Formula  System  Theory  Remark  Result
HfO₂/Si(001) interface  O atom (bonded to 1 H at 0.96 Å and 2 Hf at 2.13 to 2.18 Å; bonded to the added H; 2.3 Å into the amorphous HfO2 from the interface) at an O vacancy with added H (charge +1; 1.7 Å into the amorphous HfO2 from the interface) in a stack  r2SCAN ΔSCF on HSE06 geometries  atoms' shifts narrowly missed their lab check; one small model of the interface; atoms move off their sites; the passivant doesn't stay bonded at the defect  O 1s core-level shift with respect to the mean binding energy in the interior of a-HfO₂ without the defect 1.83 eV
Ga-terminated GaAs(001) capped with Al₂O₃  O atom (bonded to 2 Ga at 1.82 to 1.97 Å and 1 Al at 1.84 Å; 1.8 Å from the defect's centre; 0.3 Å into the amorphous Al2O3 from the interface) at a Ga dangling bond (backed by two As and one O) (charge +1; 0.9 Å into the GaAs from the interface) in a stack  PBEsol ΔSCF on HSE06 geometries  atoms' shifts narrowly missed their lab check; one small model of the interface  O 1s chemical shift relative to the same atom in the absence of the defect 0.54 eV; O 1s ΔBE, initial-state part (with defect minus without, same atom) 0.72 eV; final-state relaxation contribution to the O 1s BE shift vs. the same atom with no defect -0.18 eV
aminated (001) surface of monoclinic HfO₂ with 3.8 bridging NH₂ and 3.8 bridging OH groups per nm²  O atom (bonded to 2 O) of intact adsorbed O3, adsorbed at a surface density of 0.95 × 10¹⁴ per cm²  HSE06 ΔSCF on r2SCAN+rVV10 geometries  not checked against measurements; the surface is metastable, as it has a lower form; at best metastable, as a reacted form is lower; a bond of the surface opens; less sure, as electrons probably drifted into a level that the hole pulls down  core-level shift of O 1s with respect to the O bonded to 2 O in gaseous O₃ -8.68 eV
amorphous In-Ga-Zn-O (In:Ga:Zn = 5:1:6)  O atom (neighbours Zn at 1.91 Å (which has 4 O), Zn at 1.93 Å (4 O), In at 2.11 Å (4 O); 2.7 Å from the defect) at interstitial H (charge -1; as H on metal; nearest metals Zn at 1.7 Å, In at 1.9 Å, Zn at 2.2 Å, Zn at 3.3 Å and In at 3.5 Å)  LAK ΔSCF on r2SCAN geometries  not checked against measurements; a learned potential made the glass; usually not the lowest form at this charge; without the cell's charged background, about 0.2 eV higher per unit of positive charge  ΔE_B(O 1s) with respect to the pristine-film O average -0.35 eV
amorphous In-Ga-O with In:Ga = 2:1  O atom (neighbours In at 2.09 Å (which has 5 O), In at 2.12 Å (5 O), Ga at 2.16 Å (5 O), In at 2.21 Å (5 O); 2.86 Å from the defect) at interstitial H (charge -1; as H on metal; nearest metals In at 2.0 Å, In at 2.0 Å, Ga at 3.0 Å, Ga at 3.2 Å and In at 3.5 Å)  HSE06 ΔSCF on r2SCAN geometries  not checked against measurements; a learned potential made the glass; usually not the lowest form at this charge; includes a lasting rearrangement of the glass; without the cell's charged background, about 0.2 eV higher per unit of positive charge  ΔE_B(O 1s) with respect to the pristine-film O average 0.27 eV
amorphous In-Ga-O with In:Ga = 1:2  O atom (neighbours Ga at 1.90 Å (which has 5 O), Ga at 1.91 Å (5 O), In at 2.15 Å (5 O)), defect-free, melt-quenched sample 5  LAK ΔSCF on r2SCAN geometries  not checked against measurements; a learned potential made the glass  ΔE_B(O 1s) with respect to the pristine-film O average -0.67 eV
hydroxylated (001) surface of anatase TiO₂ with 4.7 terminal OH groups per nm²  O atom (in C3H6O; bonded to C, and to Ti of the surface; accepting an H bond from O) of reacted acetone (turned into C3H7O2 (with OH from the slab, on Ti)), adsorbed at a surface density of 0.78 × 10¹⁴ per cm²  HSE06 ΔSCF on r2SCAN+rVV10 geometries  not checked against measurements; the real surface's full reconstruction is left out; other products may be lower  core-level O 1s binding-energy shift (relative to O bonded to C in gaseous acetone) -1.00 eV
bilayer of a-Al₂O₃ on top of a-InGaZn₄O₇  O atom (bonded to 3 Al at 1.81 to 1.87 Å; 2.6 Å from the defect's centre; 1.5 Å into the amorphous Al2O3 from the interface) at an O vacancy with added F (charge +1; 1.0 Å into the amorphous InGaZn4O7 from the interface) in a stack  r2SCAN ΔSCF on HSE06 geometries  atoms' shifts narrowly missed their lab check; one small model of the interface; includes a wider rearrangement of the stack  O 1s core-level shift with respect to the mean binding energy in the interior of a-Al₂O₃ without the defect 0.85 eV
amorphous In-Ga-Zn oxide (In:Ga:Zn = 3:2:1)  O atom (of a hydroxyl; neighbours Ga at 2.04 Å (which has 5 O), Zn at 2.19 Å (5 O), In at 2.21 Å (7 O); H at 0.974 Å; 0.97 Å from the defect) at interstitial H (charge +1; as a hydroxyl; nearest metals Zn at 2.3 Å, Ga at 2.4 Å, In at 2.6 Å, Ga at 3.0 Å and In at 3.0 Å)  r2SCAN ΔSCF  a learned potential made the glass; without the cell's charged background, about 0.2 eV higher per unit of positive charge  ΔE_B(O 1s) with respect to the pristine-film O average 1.53 eV
monoclinic ZrO₂  complex formed by a Ta-on-Zr substitution and a Sc-on-Zr substitution, charge 0, atom: O with 1 Ta at 2.04 Å, 2 Zr at 2.16 to 2.27 Å and 1 Sc at 2.39 Å, 2.0 Å from the defect  r2SCAN ΔSCF  such values missed their lab check  O 1s core-level shift relative to the same site in the perfect crystal 0.05 eV; O 1s XPS chemical shift vs. the mean of all oxygen sites in the defect-free crystal 0.27 eV; initial-state contribution to the O 1s core-level shift relative to the same site in the perfect crystal 0.09 eV; ΔE_B(O 1s) due to final-state effects (vs. the same site in the pristine host) -0.04 eV
amorphous Ga-Zn-O with Ga:Zn = 2:1  O atom (neighbours Ga at 1.84 Å (which has 4 O), Ga at 1.87 Å (4 O), Zn at 1.93 Å (4 O)), defect-free, melt-quenched sample 5  r2SCAN ΔSCF  not checked against measurements; a learned potential made the glass  ΔE_B(O 1s) with respect to the pristine-film O average 0.17 eV
amorphous In-Ga-Zn-O (In:Ga:Zn = 1:4:1)  O atom (of a hydroxyl; neighbours Ga at 1.93 Å (which has 5 O), In at 2.30 Å (6 O); H at 0.967 Å; 0.97 Å from the defect) at interstitial H (charge +1; as a hydroxyl; nearest metals Ga at 2.4 Å, In at 2.8 Å, Ga at 2.8 Å, Ga at 3.0 Å and In at 3.1 Å)  r2SCAN ΔSCF  a learned potential made the glass; without the cell's charged background, about 0.2 eV higher per unit of positive charge  ΔE_B(O 1s) with respect to the pristine-film O average 1.39 eV
amorphous In-Ga-O with In:Ga = 3:1  O atom (neighbours Ga at 1.86 Å (which has 3 O), In at 2.06 Å (5 O), In at 2.21 Å (5 O); 2.45 Å from the defect) at an O vacancy holding one H (charge -1; as H on metal; the missing O was bonded to 2 In and 2 Ga; nearest metals Ga at 1.8 Å, In at 2.3 Å, In at 2.6 Å, Ga at 3.4 Å and Ga at 3.5 Å)  LAK ΔSCF on r2SCAN geometries  not checked against measurements; a learned potential made the glass; the structure isn't a minimum in HSE06; it may ionize in a larger cell; metals trap two of the electrons, and in HSE06 such forms are almost never as stable as charge +1; includes a lasting rearrangement of the glass; without the cell's charged background, about 0.2 eV higher per unit of positive charge  ΔE_B(O 1s) with respect to the pristine-film O average -0.23 eV
amorphous In-Zn-O with In:Zn = 5:1  O atom (neighbours In at 2.10 Å (which has 5 O), In at 2.13 Å (6 O), Zn at 2.14 Å (5 O), In at 2.18 Å (5 O)), defect-free, melt-quenched sample 7  r2SCAN ΔSCF  not checked against measurements; a learned potential made the glass  ΔE_B(O 1s) with respect to the pristine-film O average -0.44 eV
SiO₂/4H-SiC(112̄0)  O atom (bonded to 2 Si at 1.64 to 1.65 Å with an angle of 139°; 2.1 Å from the defect's centre; 1.1 Å into the amorphous SiO2 from the interface) at a Si vacancy (charge -2; 0.7 Å into the 4H-SiC from the interface) in a stack  r2SCAN ΔSCF on HSE06 geometries  atoms' shifts narrowly missed their lab check; one small model of the interface; atoms move off their sites; not converged with the cell's size  O 1s core-level shift with respect to the mean binding energy in the interior of a-SiO₂ without the defect -1.43 eV
Si₄O₅N₂/Si(001) interface  O atom (bonded to 3 Si at 1.75 to 1.85 Å; 0.1 Å from the defect's centre; 0.3 Å into the amorphous Si4O5N2 from the interface) at an N vacancy (charge +1; 0.4 Å into the amorphous Si4O5N2 from the interface) in a stack  PBEsol ΔSCF on HSE06 geometries  atoms' shifts narrowly missed their lab check; one small model of the interface; atoms move off their sites  O 1s chemical shift relative to the same atom in the absence of the defect 1.77 eV; O 1s ΔBE, initial-state part (with defect minus without, same atom) 2.17 eV; final-state relaxation contribution to the O 1s BE shift vs. the same atom with no defect -0.40 eV
amorphous In-Ga-Zn-O (In:Ga:Zn = 1:3:2)  O atom (of a hydroxyl; neighbours Ga at 1.91 Å (which has 5 O), Zn at 2.07 Å (5 O); H at 0.971 Å; 0.97 Å from the defect) at interstitial H (charge +1; as a hydroxyl; nearest metals Ga at 2.3 Å, Ga at 2.4 Å, Zn at 2.5 Å, Zn at 2.9 Å and Ga at 3.1 Å)  r2SCAN ΔSCF  a learned potential made the glass; includes a lasting rearrangement of the glass; without the cell's charged background, about 0.2 eV higher per unit of positive charge  ΔE_B(O 1s) with respect to the pristine-film O average 0.69 eV
amorphous In-Ga-Zn oxide (In:Ga:Zn = 1:3:6)  O atom (neighbours Zn at 1.86 Å (which has 3 O), Ga at 1.86 Å (4 O), Zn at 1.95 Å (4 O); 2.97 Å from the defect) at an O vacancy holding one H (charge +1; as H on metal; the missing O was bonded to 4 Zn; nearest metals Zn at 1.8 Å, Zn at 2.1 Å, Zn at 2.7 Å, Zn at 2.8 Å and Ga at 3.5 Å)  HSE06 ΔSCF on r2SCAN geometries  not checked against measurements; a learned potential made the glass; without the cell's charged background, about 0.2 eV higher per unit of positive charge  ΔE_B(O 1s) with respect to the pristine-film O average 0.26 eV
amorphous In-Ga-Zn oxide (In:Ga:Zn = 1:1:4)  O atom (neighbours Ga at 1.86 Å (which has 4 O), Zn at 2.07 Å (5 O), Zn at 2.09 Å (4 O), In at 2.25 Å (5 O)), defect-free, quenched sample 5  LAK ΔSCF on r2SCAN geometries  not checked against measurements; a learned potential made the glass  ΔE_B(O 1s) with respect to the pristine-film O average -0.11 eV
structural model 3 of SiO₂ on (001)-oriented Si  O atom (bonded to 2 Si at 1.60 to 1.63 Å with an angle of 154°; 4.2 Å from the defect's centre; 0.3 Å into the amorphous SiO2 from the interface) at a Si vacancy with added 3 H (charge -1; 3.3 Å into the Si from the interface) in a stack  r2SCAN ΔSCF on HSE06 geometries  atoms' shifts narrowly missed their lab check; one small model of the interface  O 1s chemical shift relative to the same atom in the absence of the defect -0.27 eV
α-cristobalite SiO₂(101) surface with 4.9 single silanol groups per nm²  O atom (in C3H7O2V; bonded to V) of the adsorbed product of the step O-VO(OiPr)2* + H → O-VO(OiPr)* + iPrOH (earlier: VO(OiPr)3 binds at O-H and loses OiPr as iPrOH), adsorbed at a surface density of 0.61 × 10¹⁴ per cm²  r2SCAN ΔSCF on r2SCAN+rVV10 geometries  not checked against measurements; the product may have lower forms  core-level O 1s binding-energy shift (relative to O bonded to V in gaseous VO(OiPr)3) -0.26 eV; initial-state part of the O 1s shift (relative to O bonded to V in gaseous VO(OiPr)3) 0.02 eV; final-state (screening) part of the O 1s shift (relative to O bonded to V in gaseous VO(OiPr)3) -0.28 eV
AlN (101̄0) face with all top aluminum sites singly occupied by NH₂ and all top nitrogen sites singly occupied by hydrogen  O atom (in C2H3O2, which has no bond to the surface; bonded to C; accepting 3 H bonds from N; one of 2 alike) of reacted acetic acid (split into C2H3O2 (with no bond to the surface) and H (on N)), adsorbed at a surface density of 1.08 × 10¹⁴ per cm²  r2SCAN ΔSCF on r2SCAN+rVV10 geometries  not checked against measurements; other products may be lower  ΔBE(O 1s) vs. O bonded to C in AcOH(g) -3.26 eV; initial-state term of ΔE_B(O 1s) relative to O attached to C in AcOH gas -1.49 eV; final-state contribution to the O 1s core-level shift relative to O bonded to C in gas-phase AcOH -1.77 eV
amorphous In-Ga-O with In:Ga = 1:5  O atom (neighbours Ga at 1.87 Å (which has 4 O), Ga at 1.90 Å (5 O), Ga at 2.15 Å (3 O); 3.08 Å from the defect) at an O vacancy holding one H (charge -1; as H on metal; the missing O was bonded to 3 Ga; nearest metals Ga at 1.8 Å, Ga at 1.8 Å, Ga at 2.0 Å, Ga at 3.3 Å and Ga at 3.6 Å)  HSE06 ΔSCF on r2SCAN geometries  not checked against measurements; a learned potential made the glass; metals trap two of the electrons, and in HSE06 such forms are almost never as stable as charge +1; without the cell's charged background, about 0.2 eV higher per unit of positive charge  ΔE_B(O 1s) with respect to the pristine-film O average -0.15 eV
bilayer of a-HfO₂ on top of a-SiO₂  O atom (bonded to 1 Si at 1.59 Å and 1 Hf at 2.08 Å with an angle of 131°; 2.5 Å from the defect's centre; 0.5 Å into the amorphous SiO2 from the interface) at interstitial H (charge -1; 0.4 Å into the amorphous SiO2 from the interface) in a stack  r2SCAN ΔSCF on HSE06 geometries  atoms' shifts narrowly missed their lab check; one small model of the interface; includes a wider rearrangement of the stack; includes this model's interface dipole  O 1s core-level shift with respect to the mean binding energy in the interior of a-HfO₂ without the defect 0.01 eV